Calculated properties

crystal, space group, system, functional, result
SrI2, Fm-3m, (110) surface, r²SCAN, surface energy 0.17 J/m2
Y5Pt2Bi, I4/mcm, -, r²SCAN, magnetic moment 0.00 μB/atom
PdSi6, Cmcm, -, r²SCAN, formation energy -0.12 eV/atom
Li4NiCuN2, P-3m1, -, r²SCAN, magnetic moment 0.13 μB/atom
Ag5Sb, P-62c, no spin, r2SCAN+rVV10, density 9.98 g/cm³; cohesive energy 3.05 eV/atom; states at Fermi level 0.34 per eV per atom
TiTa3S6, P6_322, "double counting: fixed, bands: pbesol, kelvin: 600", PBEsol+DMFT at 600 K with a fixed double counting, "magnetic ions' share of the states at the poorer edge of the gap by DMFT, taken as 0 if there is no gap or a wide band sets it 0.00 %"
NaFe4N4, I4/m, -, PBEsol, shear modulus 58 GPa; Young's modulus 156 GPa
Nb5Co4Ge, C2/m, -, r²SCAN, volume 14.5 Å³/atom
ErY3Cu4Ge4, P3m1, no spin, r2SCAN+rVV10, bulk modulus 91 GPa
YMn2Si2, I4/mmm, "double counting: fixed, bands: pbesol, kelvin: 600", PBEsol+DMFT at 600 K with a fixed double counting, "magnetic ions' share of the states at the poorer edge of the gap by DMFT, taken as 0 if there is no gap or a wide band sets it 0.00 %"
Sr2MoOS3, P1, -, r²SCAN, density 4.07 g/cm³; energy above competing phases 107 meV/atom; cohesive energy 4.97 eV/atom; states at Fermi level 0.10 per eV per atom
FePb2Sb, C2/m, -, r2SCAN+rVV10, volume 27.2 Å³/atom
WNiRu, Pmn2_1, -, r²SCAN, magnetic moment 0.00 μB/atom
BiInTe, P-3m1, -, HSE06 with spin-orbit coupling, calculated band gap 0.00 eV
AlSi2Bi, P1, -, r2SCAN+rVV10, density 5.19 g/cm³; energy above competing phases 81 meV/atom; cohesive energy 3.90 eV/atom; states at Fermi level 0.17 per eV per atom
Ba2Co2O5, I41/amd, -, r²SCAN, density 5.61 g/cm³; energy above competing phases 122 meV/atom; cohesive energy 5.03 eV/atom